diiron trisulfide (Fe₂S₃) (space group R-3c, No. 167), (0001)-oriented surface, slab thickness = 4.6 Å
functional: GGA-PBE
remark: doubtful
surface energy γ: 0.83 J/m^2